Computed values

crystal & space group & system & method & remark & result \\
\hline
Rh & Fm-3m & Ti-Ti pair (Ti on Rh's site), 108-site supercell, 3.78 Å apart, on lattice sites 3.81 Å apart, sharing 4 host neighbours & r²SCAN & this method missed its lab check on indium's pairs in Cu and Ag; the interaction reaches far, so further shells and periodic images may matter & binding energy (positive if they attract) -0.071 eV \\
the gas-phase ion-pair formation e⁻ + As(NMe2)3 → As(NMe2)2⁻ + NMe2⁺ (rearranged) + e⁻ & - & - & CCSD(T)//ωB97X-D3(BJ) & not checked against measurements & thermochemical threshold energy at 0 K 7.37 eV \\
Ge(100)-(2×1), with one H on each dimer atom & - & Si atom (in C4H12NSi; bonded to 2 H and N, and to Ge of the surface) of the adsorbed product of the step Ge-H* + SiH2(NEt2)2 → Ge-SiH2(NEt2)* + HNEt2, coverage 0.78 per nm² & r2SCAN ΔSCF on r2SCAN+rVV10 geometries & its lab check passed, but had no case like this; the product may have lower forms & core-level Si 2p3/2 binding energy (from the vacuum level of the adsorbate-free surface, calibrated to one measured line) 104.94 eV \\
the reaction MoF6* → MoF5* + F* on Mo(321) precovered with 16.2 B per nm² & - & 1.11 nm² cell & rev-vdW-DF2 & this method missed its lab check on clean surfaces' barriers; the surface itself rearranges; the search may have missed a lower arrangement of the layer; DFT didn't follow the whole path & activation barrier from the adsorbed reactant 0.98 eV; energy of the transition state relative to the gas-phase reactant -1.02 eV \\